formula & symmetry & case & theory & result \\
\hline
orthorhombic La2AgSi & Pmmm, #47 & - & WC & near-Fermi-level density of states (DOS, window half-width ≈ 0.2 eV) 0.794 states/eV per atom; average Fermi velocity 3.325 10⁵ m/s \\
rhombohedral Ti2B & R3m, #160 & - & SCAN & near-Fermi-level density of states (DOS, window half-width ≈ 0.2 eV) 0.679 states/eV per atom \\
tetragonal Ir2InPb & P4/mmm, #123 & - & PBEsol & near-Fermi-level density of states (DOS, window half-width ≈ 0.2 eV) 0.369 states/eV per atom; average Fermi velocity 7.014 10⁵ m/s; modulus of rigidity (Hill average) 41.19 GPa; E_VRH 114.3 GPa; C11 256.4 GPa; C12 99.31 GPa \\
orthorhombic VNi & Cmmm, #65 & - & WC & near-Fermi-level density of states (DOS, window half-width ≈ 0.2 eV) 1.304 states/eV per atom; average Fermi velocity 2.188 10⁵ m/s \\
trigonal NbZrC & P3m1, #156 & - & LDA & near-Fermi-level density of states (DOS, window half-width ≈ 0.2 eV) 0.909 states/eV per atom; average Fermi velocity 2.963 10⁵ m/s \\
NiAs-type SnCu & P63/mmc & - & r²SCAN & near-Fermi-level density of states (DOS, window half-width ≈ 0.2 eV) 0.317 states/eV per atom; average Fermi velocity 11.88 10⁵ m/s \\
cubic Ti3Sn & Pm-3m, #221 & - & rSCAN & near-Fermi-level density of states (DOS, window half-width ≈ 0.2 eV) 1.235 states/eV per atom \\
tetragonal Ta4MnCo & I422, #97 & - & optB88-vdW & near-Fermi-level density of states (DOS, window half-width ≈ 0.2 eV) 1.090 states/eV per atom \\
cubic TaAlCo4 & F-43m, #216 & using the TaNiCo4 cell parameters & TM & near-Fermi-level density of states (DOS, window half-width ≈ 0.2 eV) 1.212 states/eV per atom \\
rhombohedral TaW4 & R-3m, #166 & +2% biaxial strain parallel to (11-20), zero out-of-plane strain & r²SCAN & near-Fermi-level density of states (DOS, window half-width ≈ 0.2 eV) 0.369 states/eV per atom; strain energy per atom 25.72 meV/atom; average in-plane normal stress (+ tensile, − compressive) 12.28 GPa \\
rhombohedral Hg3BeSe2Te2 & R3m, #160 & - & PBEsol & near-Fermi-level density of states (DOS, window half-width ≈ 0.2 eV) 0.042 states/eV per atom \\
tetragonal BaAgZnGa2 & I-4m2, #119 & - & LDA & near-Fermi-level density of states (DOS, window half-width ≈ 0.2 eV) 0.577 states/eV per atom \\
monoclinic ordered MoSe0.5Te1.5 & Pm, #6 & ε_[100] = +3%, uniaxial & r2SCAN+D3(BJ) & near-Fermi-level density of states (DOS, window half-width ≈ 0.2 eV) 0.313 states/eV per atom; strain energy per atom 7.726 meV/atom; σ (uniaxial, tension positive) 3.255 GPa \\
B20 nickel monosilicide & - & biaxially strained by -3% in the (001) plane & r²SCAN & near-Fermi-level density of states (DOS, window half-width ≈ 0.2 eV) 0.249 states/eV per atom; strain energy per atom 9.448 meV/atom; average in-plane normal stress (+ tensile, − compressive) -4.433 GPa \\
tetragonal Hf4PtPd & P4/mmm, #123 & - & SOGGA & near-Fermi-level density of states (DOS, window half-width ≈ 0.2 eV) 0.537 states/eV per atom \\
trigonal CoCuIn3 & P3m1, #156 & biaxially strained by +3% in the (11-20) plane & HSE06 & near-Fermi-level density of states (DOS, window half-width ≈ 0.2 eV) 0.302 states/eV per atom \\